- Ag2Na2S4Sn (Ibam, No. 72): r2SCAN+rVV10 cell volume per atom 23 Å³ per atom
- Cl3KTi (C2/c, No. 15): r2SCAN+U+rVV10 largest atom-resolved magnetic moment 1.49 Bohr magnetons, magnetization 0.00 T, energy advantage of parallel spin alignment over the best alternative arrangement -127 meV per magnetic atom